Simulation summary

* gas-phase reaction CH3C(O)OH + Si(OH)3(Si(OH)3) → SiH(OH)3 + Si(OH)3(OC(O)(CH3)), second reactant: a molecular model of an oxygen vacancy, which is an Si-Si bond; surface modeled: silica: ωB97X-D3(BJ) r(H–Si) for the bond formed in the first product 1.48 Å, H-Si Mayer BO (bond formed, product 1) 0.96, d(Si–O) of the new bond in the second product 1.70 Å, BO_Mayer(Si–O) of the new bond in product 2 1.05, q_Hirshfeld(Si) in product 2 0.58 e
* addition reaction MoO2Br2 + SiH4 → MoO(SiH3)(OH)Br2 in the gas phase: ωB97X-D3(BJ) H···Si distance for the cleaved bond in the product 4.58 Å, H–Si Mayer bond order in the product (broken bond) 0.00, r(Mo–Si) for the bond formed in the product 2.57 Å, MBO(Mo–Si) for the new bond in the product 0.86, r(H–O) for the bond formed in the product 0.97 Å, MBO(H–O) for the new bond in the product 0.94